Task: estimate the r²SCAN+rVV10 result for the band of the O-H stretch of OH bonded to two Hf and Mo (one mode per cell) at the reacting site after the step O-H* + MoO2Cl2 → O-MoO2Cl* + HCl on hydroxylated monoclinic HfO2(001), with 7.6 bridging OH per nm² (1.1 nm² cell) (remark: the product may have lower forms).
Answer: mean bond distance of the stretching bonds 0.966 Å and longitudinal Cartesian force constant between the bonded atoms 47.6 eV/Å²

Task: estimate the DFT (PBEsol) result for La/Al co-doped BaTiO₃ perovskite (6 La replacing Ba and 6 Al replacing Ti per 8 f.u.) (one quasi-random cell, stress-free, space group Ama2, pseudocubic axes a ≤ b ≤ c, single domain at 0 K and fixed strain) (remark: not checked against measurements).
Answer: a-axis large-signal dielectric constant κ for a ±1 MV/cm field swing 42.7, P_a(1 MV/cm) − P_a(0) 3.69 μC/cm² and energy storage density at 1 MV/cm along the a axis 1.84 J/cm³

Task: estimate the LAK on r²SCAN geometries result for an In atom (neighbours O at 2.06, 2.18, 2.20, 2.20 and 2.55 Å; H at 1.87 Å; nearest metal In at 3.14 Å; 1.87 Å from the defect) at an O vacancy holding two H (charge 0; as two H on metals; the missing O was bonded to 4 In; nearest metals In at 2.1 Å, In at 2.2 Å, In at 2.3 Å, In at 2.4 Å and Ga at 3.2 Å) in non-crystalline In–Ga–Zn oxide with [In]:[Ga]:[Zn] = 4:1:1 (remark: such values missed their lab check, which had only other elements; a learned potential made the glass).
Answer: ¹¹⁵In NQCC (C_Q) 236 MHz and asymmetry η_Q of the quadrupole coupling tensor 0.41

Q: What does rev-vdW-DF2 with spin-orbit coupling give for 6-layer MoS₂ (stacking AbA/CaC/AbA/CaC/AbA/BcB) (registry given bottom first, anions in caps) (remark: not checked against measurements)?
A: The VBM weight on layer 6 from the bottom is 8 %, the conduction band minimum at 0.56 of the way along Γ–K relative to the top vacuum level is -4.704 eV, the CBM weight on layer 1 from the bottom is 6 %, the CBM weight on layer 2 from the bottom is 23 %, the CBM weight on layer 3 from the bottom is 25 % and the CBM weight on layer 4 from the bottom is 30 %.